Ru₅Si₃(100) [Pbam] deposited on B₄C(010) [Cm] by r²SCAN+rVV10 (remark: this method failed a lab check: work of separation) => work of interfacial separation 4.61 J m⁻²
ZnS(110) [F4̄3m] deposited on Bi₂S₃(100) [Pnma] by r²SCAN+rVV10 => work of interfacial separation 0.404 J m⁻², minimum atom–atom distance between film and substrate 2.48 Å, interface dipole potential 0.698 eV
SiGe(110) [F4̄3m]/SnSb₂Te₄(0001) [R3̄m] heterojunction by r²SCAN+rVV10 with HSE06 band edges => valence band offset (SiGe relative to SnSb₂Te₄) 0.116 eV, conduction band offset (SiGe relative to SnSb₂Te₄) 0.906 eV
BeSiN₂(010) [Pna2₁] deposited on ZrO₂(100) [P4₂/nmc] by r²SCAN+rVV10 => work of interfacial separation 1.99 J m⁻², minimum atom–atom distance between film and substrate 1.59 Å, interface dipole potential 2.19 eV
film of TiGe₂ on InP(110) by r²SCAN with HSE06 band edges (remark: this method failed a lab check: a barrier's change between two contacts on one III–V crystal; this method failed a lab check: a barrier's change between two nitrides or other such compounds on Si or Ge) => Schottky barrier to the conduction band 0.192 eV, Schottky barrier to the valence band 1.14 eV
Pt(111) on monoclinic tungsten trioxide-type WO₃(001) by r²SCAN+rVV10 with HSE06 band edges => Schottky barrier to the conduction band 0.365 eV
PtP₂(110) [Pa3̄]/Ge₃N₄(101̄0) [P31c] heterojunction by r²SCAN+rVV10 with HSE06 band edges => valence band offset (PtP₂ relative to Ge₃N₄) 0.724 eV, conduction band offset (PtP₂ relative to Ge₃N₄) -1.34 eV
I4/mcm Ba3SiO5(112) on F-43m BeSe(110) by r²SCAN+rVV10 => work of interfacial separation 0.247 J m⁻², minimum atom–atom distance between film and substrate 3.18 Å, interface dipole potential -0.854 eV
film of V on SiGe(001) by r2SCAN => interfacial energy 0.203 J m⁻²
Pt₂Si(101) [I4/mmm] deposited on Al₂TiO₅(010) [Cmcm] by r²SCAN+rVV10 => minimum atom–atom distance between film and substrate 1.70 Å, interface dipole potential -0.346 eV
Mo₅Ge₃(110) [I4/mcm] deposited on TiSi₂(001) [Fddd], fit 3 by r²SCAN+rVV10 => work of interfacial separation 3.86 J m⁻², minimum atom–atom distance between film and substrate 2.43 Å, contact potential difference (CPD) 1.02 eV
Sr₂Ta₂O₇(010) [Cmcm] deposited on SnS(100) [Pnma] by r²SCAN+rVV10 => work of interfacial separation 0.392 J m⁻², minimum atom–atom distance between film and substrate 2.65 Å, interface dipole potential 0.0197 eV